Formula & Symmetry & Case & observed & Theory & Remark & Result \\
\hline
Ba$_2$SrCaSe$_3$S & C2/m, no. 12 & C2/m order with 42% unlike pairs & - & HSE06 & - & density 4.423 g/cm³; mean distance to the nearest neighbour 3.090 Å; lattice constant a 15.47 Å; lattice constant b 8.917 Å; lattice constant c 8.933 Å; β of the conventional cell 125.1 ° \\
Ag2CdSnSe4 & Ama2 & - & Ag2CdSnSe4 (orthorhombic, Cmc21): density 5.821 g/cm³ (calculated from X-ray cell) & r2SCAN & - & density 5.590 g/cm³; mean distance to the nearest neighbour 2.577 Å; lattice constant a 8.870 Å; lattice constant b 8.552 Å; lattice constant c 11.95 Å \\
MnRu$_2$Co$_3$ & C2/m, no. 12 & - & - & PBEsol & doubtful & density 10.62 g/cm³; mean distance to the nearest neighbour 2.477 Å; lattice constant a 8.326 Å; lattice constant b 2.535 Å; lattice constant c 7.091 Å; β of the conventional cell 114.9 ° \\
Na$_2$LiMnH$_6$ & P$\bar{3}$m1, no. 164 & - & - & PBEsol & - & density 1.704 g/cm³; mean distance to the nearest neighbour 1.834 Å; lattice constant a 5.110 Å; lattice constant c 4.909 Å; mean distance from the Na site to its 18 nearest neighbours 2.894 Å \\